1. HZO (Pc, no. 7), H$_{i}$-Ti$_{Hf}$ complex, polar orthorhombic phase, Hf and Zr in alternate (001) planes, charge -2, spin 1/2, about C1 symmetry, nucleus: O with 1 Ti at 2.13 Å, 2 Zr at 2.14 to 2.25 Å and 1 Hf at 2.23 Å, 2.13 Å from the atom with the most spin: r²SCAN on HSE06 geometries ¹⁷O quadrupole coupling constant -0.76 MHz, atomic spin population (Voronoi partitioning) 0.015 electrons
2. monoclinic hafnium dioxide, Sn$_{Hf}$-Si$_{Hf}$ complex, charge -1, spin 1/2, about C1 symmetry, nucleus: O with 3 Hf at 2.14 to 2.27 Å and 1 Sn at 2.33 Å, 2.33 Å from the atom with the most spin: r²SCAN on HSE06 geometries (remark: this charge is never the stable one) ¹⁷O quadrupole coupling constant 1.12 MHz, atomic spin population (Voronoi partitioning) 0.101 electrons
3. α-aluminium oxide, La$_{Al}$-C$_{Al}$ complex, charge +2, spin 1/2, about C1 symmetry, nucleus: O with 3 Al at 1.79 to 1.98 Å, 2.08 Å from the atom with the most spin: HSE (remark: the sign means little, as η is near 1) ¹⁷O quadrupole coupling constant 7.14 MHz, η$_Q$ 0.95
4. hafnium orthosilicate (I4$_1$/amd, no. 141), v$_{O}$-Ti$_{Hf}$ complex, charge +1, spin 1/2, about Cs symmetry, nucleus: O with 1 Si at 1.62 Å, 1 Ti at 2.02 Å and 1 Hf at 2.20 Å, 2.02 Å from the atom with the most spin: DD-PBE0 on HSE06 geometries (remark: the sign means little, as η is near 1) ¹⁷O quadrupole coupling constant -2.67 MHz
5. zirconium orthosilicate (I4$_1$/amd, no. 141), v$_{O}$-La$_{Zr}$ complex, charge -2, spin 1/2, about Cs symmetry, nucleus: O with 1 Si at 1.69 Å and 2 Zr at 2.11 to 2.32 Å, 2.32 Å from the atom with the most spin: r²SCAN on HSE06 geometries ¹⁷O quadrupole coupling constant -2.30 MHz, atomic spin population (Voronoi partitioning) 0.006 electrons
6. m-zirconium oxide, Os$_{Zr}$, charge +3, spin 1/2, about C1 symmetry, nucleus: O with 1 Os at 2.11 Å, 3 Zr at 2.22 to 2.35 Å and 2 O at 2.34 to 2.39 Å, 2.11 Å from the atom with the most spin: r²SCAN on HSE06 geometries ¹⁷O quadrupole coupling constant -6.08 MHz, atomic spin population (Voronoi partitioning) 0.002 electrons